Computed values

## Ca2YAg [P4mm], (1 1 0) face, 10.3 Å film
r²SCAN+SOC results
remark: doubtful: it includes the strain energy of another functional's geometry
surface energy γ: 0.67 J m⁻²